α-cristobalite SiO2(101) with 4.9 single silanols per nm², O atom (in C6H17HfN2O; bonded to H and Hf; accepting an H bond from O) of the adsorbed product of the step O-Hf(NEtMe)3* + H2O → O-Hf(NEtMe)2(OH)* + HNEtMe (earlier: Hf(NEtMe)4 binds at O-H and loses NEtMe as HNEtMe), coverage 0.61 per nm² | PBEsol ΔSCF on r2SCAN+rVV10 geometries (remark: its lab check passed, but had no case like this; the product may have lower forms) | O 1s core-level binding energy (CLBE, from the surface's pre-adsorption vacuum level, aligned to one measured peak) 537.13 eV | O 1s binding energy shift relative to the substrate peak -0.81 eV